We ran DFT-r2SCAN on Mg12CuIn3 (space group P4/mmm) and found that its interband contribution to ε_2 at 0.5 eV is 150, its interband contribution to ε_2 at 0.75 eV is 63, its interband contribution to ε_2 at 1 eV is 47, its interband contribution to ε_2 at 1.25 eV is 52, its interband contribution to ε_2 at 1.5 eV is 33 and its interband contribution to ε_2 at 2 eV is 12.

We ran r2SCAN+rVV10 on CsAgYBr6 (space group C2) and found that its splitting between the top valence band and the next same-spin band is 0.30 eV.

When C26H36Cd2N2S6 (space group P-1) is calculated with r2SCAN+rVV10, the calculated dE_g^dir/d ln V is -0.19 eV and the hydrostatic bulk modulus is 11.3 GPa.

When Ge2SbS3 (space group P21/m) is calculated with r2SCAN+rVV10, the λ_dip (reflectance) is 630 nm and the reflectivity at the dip is 31 %.